DFT results

r2SCAN+SOC predicts that a neutral Sn vacancy in Mg2Au4Sn (space group C2/m) (42-atom cell, from the pure elements) (remark: doubtful: it includes the strain energy of another functional's geometry) has an E<sub>f</sub> of 0.19 eV.
r2SCAN+D3(BJ)-ATM+SOC gives a neutral Y vacancy (13-fold site) in Y8Te (space group P-62m) (27-atom cell, Y-rich) (remark: doubtful: it includes the strain energy of another functional's geometry) an E<sub>f</sub> of 2.36 eV.
LDA predicts that the neutral point defect Ga<sub>Al</sub> (site 3 of 3) in ordered In<sub>0.375</sub>Ga<sub>0.25</sub>Al<sub>0.375</sub>P (space group Pm) (32-atom supercell, elemental reference states) (remark: doubtful: it includes the strain energy of another functional's geometry) has an E<sub>f</sub> of 0.43 eV.
r²SCAN gives a neutral O interstitial in KTaO3 (space group Pm-3m) (40-atom cell, from the pure elements) (remark: doubtful: it includes the strain energy of another functional's geometry) an E<sub>f</sub> of 2.13 eV.
MACE-MPA-0 (machine-learned potential) predicts that the neutral point defect v<sub>Zr</sub> (next to 2 Mg, 4 Sc and 6 Zr) in MgScZr<sub>2</sub> (space group Pmm2) (32-atom supercell, elemental reference states) has an E<sub>f</sub> of 2.01 eV.
LDA gives the neutral point defect v<sub>K</sub> in KNaS (space group P4/nmm) (24-atom supercell, elemental reference states) (remark: doubtful: it includes the strain energy of another functional's geometry) an E<sub>f</sub> of 3.19 eV.
r²SCAN gives the neutral point defect v<sub>As</sub> (next to 4 In) in ordered In<sub>0.75</sub>Al<sub>0.25</sub>P<sub>0.5</sub>As<sub>0.5</sub> (space group P3m1) (32-atom supercell, elemental reference states) (remark: doubtful) an E<sub>f</sub> of 2.57 eV.
r2SCAN+D3(BJ) gives a neutral Au vacancy in AuCu4Sn (space group F-43m) (24-atom cell, from the pure elements) (remark: doubtful) an E<sub>f</sub> of 0.92 eV.
GGA-PBEsol predicts that the neutral point defect C<sub>i</sub> in Au<sub>8</sub>CuSn<sub>2</sub> (space group Immm) (33-atom supercell, elemental reference states) has an E<sub>f</sub> of 3.57 eV.
AM05 predicts that the neutral point defect Mg<sub>P</sub> in a sheet of CaMgP<sub>2</sub>Se<sub>6</sub> (30-atom supercell, elemental reference states) (remark: doubtful: it includes the strain energy of another functional's geometry) has an E<sub>f</sub> of 1.92 eV.
SevenNet-0 (machine-learned potential) gives the neutral point defect v<sub>Sr</sub> in AsNaSr (space group F-43m) (24-atom supercell, elemental reference states) an E<sub>f</sub> of 2.84 eV.
PBEsol+D3(BJ) gives the neutral point defect v<sub>Mg</sub> (site 3 of 4) in ordered Mg<sub>0.8</sub>Cd<sub>0.2</sub>Te (space group Cm) (30-atom supercell, elemental reference states) (remark: doubtful: it includes the strain energy of another functional's geometry) an E<sub>f</sub> of 4.35 eV.